Compound; Symmetry; Case; Theory; Remark; Highest optical phonon frequency at Γ [cm^-1]
Al5GaP6; P31m; -1.6% biaxial strain in the (0001) plane; GGA-PBE; without LO-TO splitting; 444